Computed values

* Nb5SiAs2 (space group I4/mcm), (100) surface, 10.0 Å film: DFT (r2SCAN) mean distance to the nearest neighbour 2.598 Å, distance between the film's outermost nuclei 9.081 Å, shortest distance between two atoms 2.545 Å